{"formula": "single Sn dopant in HfO2 at a relative chemical potential Δμ(O) of −1 eV", "xc": "HSE06 hybrid DFT", "first-electron trap depth [eV]": 0.812, "optical trap energy of the first electron [eV]": 2.05, "Eb [eV]": 0.000}